First-principles data

| crystal | system | method | remark | transition level above valence band of 4H-SiC (+2/+1) [eV] | transition level above valence band of 4H-SiC (+1/0) [eV] | transition level above valence band of 4H-SiC (0/-2) [eV] |
|---|---|---|---|---|---|---|
| Si vacancy near the nitrided SiO$_2$/4H-SiC interfaces on both polar faces | 0.6 Å into the 4H-SiC from interface 1, the Si face, (0001), of 4H-SiC against nitrided SiO2, at a site bonded to 3 C + 1 N | HISS | one site in one model; the defect moves or rebonds away from this site; the same calculation in HSE06 missed its lab check | 1.48 | 2.47 | 2.31 |